Formula; Case; Functional; Remark; Result
the reaction Ru(PhEt)(chd)* → Ru(chd)* + PhEt* on Ru(0001) precovered with 5.0 H per nm²; 1.59 nm² cell, PhEt: ethylbenzene, chd: 1,3-cyclohexadiene; harmonic transition-state theory on optB88-vdW//rev-vdW-DF2; "the same calculation in rev-vdW-DF2 missed its lab check on clean surfaces' barriers; the search may have missed a lower arrangement of the layer; the path may rise further; only an estimate, as no saddle converged; may be too fast, as any rise to the separated fragments isn't counted"; "log10 of the forward rate constant in s⁻¹ (200 °C) 3.3; log10 of the forward rate constant in s⁻¹ (300 °C) 4.9; log10 of the forward rate constant in s⁻¹ (400 °C) 6.0"
BHBr* dissociation to BBr* + H* at the (321) surface of molybdenum; -; harmonic transition-state theory on optB88-vdW//rev-vdW-DF2; "the same calculation in rev-vdW-DF2 missed its lab check on barriers; the barrier may be too low, as DFT didn't follow the whole path"; "log10 of the forward rate constant in s⁻¹ (200 °C) 9.0; log10 of the forward rate constant in s⁻¹ (300 °C) 9.6; log10 of the forward rate constant in s⁻¹ (400 °C) 10.1; log10 of the backward rate constant in s⁻¹ (300 °C, per site at unit coverages) 3.4"
the reaction Ir(acac)3* → Ir(acac)2* + acac* on Ir(111) precovered with 5.0 O per nm²; 1.61 nm² cell, acac: acetylacetonate; harmonic transition-state theory on rev-vdW-DF2; "this method missed its lab check on clean surfaces' barriers; DFT didn't follow the whole path; may be too fast, as any rise to the separated fragments isn't counted"; "log10 of the forward rate constant in s⁻¹ (200 °C) 0.8; log10 of the forward rate constant in s⁻¹ (300 °C) 3.2; log10 of the forward rate constant in s⁻¹ (400 °C) 4.8"
reaction Al(acac)(CH3)* → Al(acac)* + CH3* on Rh(111); acac: acetylacetonate; harmonic transition-state theory on optB88-vdW//rev-vdW-DF2; the same calculation in rev-vdW-DF2 missed its lab check on barriers; "log10 of the forward rate constant in s⁻¹ (200 °C) 5.3; log10 of the forward rate constant in s⁻¹ (300 °C) 6.6; log10 of the forward rate constant in s⁻¹ (400 °C) 7.4; log10 of the backward rate constant in s⁻¹ (300 °C, per site at unit coverages) 8.1"
the reaction SiHN(C(CH3)(NCH(CH3)2))(CH(CH3)2)* → iPr-amd* + SiH* on Co/Si-terminated CoSi(100); iPr-amd: N,N'-diisopropylacetamidinate; harmonic transition-state theory on r2SCAN+rVV10//rev-vdW-DF2; "the same calculation in rev-vdW-DF2 missed its lab check on barriers; the slab's lower magnetic state isn't used"; "log10 of the forward rate constant in s⁻¹ (200 °C) 11.1; log10 of the forward rate constant in s⁻¹ (300 °C) 11.4; log10 of the forward rate constant in s⁻¹ (400 °C) 11.6; log10 of the backward rate constant in s⁻¹ (300 °C, per site at unit coverages) 8.8"
step SiH4* + Cl* → SiH3* + HCl* on the Si-terminated (112) facet of the tetragonal phase of MoSi2; -; harmonic transition-state theory on r2SCAN+rVV10//rev-vdW-DF2; the same calculation in rev-vdW-DF2 missed its lab check on barriers; "log10 of the forward rate constant in s⁻¹ (200 °C, per site at unit coverages) -3.9; log10 of the forward rate constant in s⁻¹ (300 °C, per site at unit coverages) -1.3; log10 of the forward rate constant in s⁻¹ (400 °C, per site at unit coverages) 0.6; log10 of the backward rate constant in s⁻¹ (300 °C, per site at unit coverages) 4.8"
reaction W(cyclo[CCHCHCHCH])(Cp)* → W(Cp)* + cyclo[CCHCHCHCH]* on W(110); -; harmonic transition-state theory on optB88-vdW//rev-vdW-DF2; the same calculation in rev-vdW-DF2 missed its lab check on barriers; "log10 of the forward rate constant in s⁻¹ (200 °C) 3.2; log10 of the forward rate constant in s⁻¹ (300 °C) 4.9; log10 of the forward rate constant in s⁻¹ (400 °C) 6.1; log10 of the backward rate constant in s⁻¹ (300 °C, per site at unit coverages) 9.7"
CH2OH* → CHOH* + H* on N/Ti-terminated TiN(100); -; harmonic transition-state theory on rev-vdW-DF2; this method missed its lab check on barriers; "log10 of the forward rate constant in s⁻¹ (200 °C) -3.5; log10 of the forward rate constant in s⁻¹ (300 °C) -0.8; log10 of the forward rate constant in s⁻¹ (400 °C) 1.2; log10 of the backward rate constant in s⁻¹ (300 °C, per site at unit coverages) 8.8"
the reaction Al(iPr-amd)I* → Al(iPr-amd)* + I* on Al-terminated θ-CuAl2(001); iPr-amd: N,N'-diisopropylacetamidinate; harmonic transition-state theory on r2SCAN+rVV10//rev-vdW-DF2; the same calculation in rev-vdW-DF2 missed its lab check on barriers; "log10 of the forward rate constant in s⁻¹ (200 °C) 10.0; log10 of the forward rate constant in s⁻¹ (300 °C) 10.4; log10 of the forward rate constant in s⁻¹ (400 °C) 10.8; log10 of the backward rate constant in s⁻¹ (300 °C, per site at unit coverages) 9.4"
the reaction Al(CH3)F* → Al(CH3)* + F* on Al-terminated Al3Ta(110); -; harmonic transition-state theory on RPBE//rev-vdW-DF2; -; "log10 of the forward rate constant in s⁻¹ (200 °C) 7.1; log10 of the forward rate constant in s⁻¹ (300 °C) 8.3; log10 of the forward rate constant in s⁻¹ (400 °C) 9.1; log10 of the backward rate constant in s⁻¹ (300 °C, per site at unit coverages) 13.1"
the reaction Mo((CH3)3CN)2(HN(CH3)2)N* → Mo((CH3)3CN)2N* + HN(CH3)2* on Mo/N-terminated β-Mo2N(001); -; harmonic transition-state theory on rev-vdW-DF2; "this method missed its lab check on barriers; the program warned about an electronic state"; "log10 of the forward rate constant in s⁻¹ (200 °C) 9.4; log10 of the forward rate constant in s⁻¹ (300 °C) 9.9; log10 of the forward rate constant in s⁻¹ (400 °C) 10.2; log10 of the backward rate constant in s⁻¹ (300 °C, per site at unit coverages) 3.2"
CuH* dissociation to Cu* and H* on the Cu(111) surface; -; harmonic transition-state theory on RPBE//rev-vdW-DF2; -; "log10 of the forward rate constant in s⁻¹ (200 °C) 12.1; log10 of the forward rate constant in s⁻¹ (300 °C) 12.2; log10 of the forward rate constant in s⁻¹ (400 °C) 12.2; log10 of the backward rate constant in s⁻¹ (300 °C, per site at unit coverages) 10.3"